{"compound": "AgBiSCl2", "space_group": "Cmcm", "system": "Pb on Bi's site, in the growth that favours it most", "method": "r2SCAN with HSE06 band edges", "remark": "further charges may be stable", "defect formation energy E^f for a mid-gap Fermi level [eV]": 0.14}
{"compound": "O₂Si", "space_group": "C222₁", "system": "N_O, 4b (0, 0.15, 0.25)", "method": "r2SCAN with HSE06 band edges", "charge-state transition level (+1/0) referenced to the VBM [eV]": 1.34, "donor ionization energy (+1/0) [eV]": 6.15, "acceptor ionization energy (0/-1) [eV]": 3.72, "charge-state transition level (0/-1) under the CBM [eV]": 3.77}
{"compound": "ekanite (Ca₂O₂₀Si₈Th)", "system": "V_Ca", "method": "HSE06", "remark": "further charges may be stable", "charge-state transition level (-1/-2) referenced to the VBM [eV]": 1.74, "charge-state transition level (-1/-2) under the CBM [eV]": 5.05}
{"compound": "(112̄0)-oriented ordered Mg₀.₅Zn₀.₅Te₀.₅Se₀.₅ surface", "space_group": "R3m", "system": "terminated by MgZnTeSe over MgZnTeSe, from the bulk band edges", "method": "HSE06", "EA [eV]": 3.30}
{"compound": "SrB2O4", "space_group": "Pbcn", "system": "Sm on Sr's site, in the growth that favours it most", "method": "r2SCAN with HSE06 band edges", "defect formation energy E^f for a mid-gap Fermi level [eV]": -0.37}
{"compound": "Mg₃MoN₄", "space_group": "Pmn2₁", "system": "C_N, Wyckoff position 4b (0.23, 0.68, 0.6), chemical potentials fixed by the host's decomposition products", "method": "r2SCAN with HSE06 band edges", "defect formation energy E^f for a mid-gap Fermi level [eV]": 2.86}
{"compound": "4H-CSi", "system": "(Ge_Si + Oᵢ) complex", "method": "HSE06", "metastable charge-state transition level (-1/-2) referenced to the VBM [eV]": 1.66, "metastable charge-state transition level (-1/-2) under the CBM [eV]": 1.48}
{"compound": "GeO₆Se₂", "space_group": "P2₁/c", "system": "Sb_Ge", "method": "r2SCAN with HSE06 band edges", "charge-state transition level (+1/-1) referenced to the VBM [eV]": 3.90, "charge-state transition level (+1/-1) under the CBM [eV]": 1.93}
{"compound": "tetragonal SrTiO3", "space_group": "I4/mcm", "system": "O vacancy", "method": "HSE06", "remark": "sensitive to the host's soft mode; the perfect host can distort, which the reference lacks", "M_tot (q = +2) [μB]": 0}
{"compound": "(102)-oriented chalcopyrite AlCuSe₂ surface", "space_group": "I4̄2d", "system": "terminated by AlCuSe2 over AlCuSe2, from the bulk band edges", "method": "r2SCAN", "EA [eV]": 3.85}
{"compound": "(101)-oriented Br₅KSn₂ surface", "space_group": "I4/mcm", "system": "terminated by a half-occupied layer of Br over Br and Sn", "method": "r2SCAN+rVV10", "surface energy σ [J m⁻²]": 0.22}
{"compound": "(0001)-oriented CrNbSi surface", "space_group": "P6̄2m", "system": "terminated by Nb₃Si over Cr₃Si₂ and, on the other side, terminated by Cr₃Si₂ over Nb₃Si", "method": "r2SCAN", "averaged surface energy E_surf [J m⁻²]": 2.47, "average of the principal surface stresses (mean of both faces, tension positive) [N/m]": 1.1}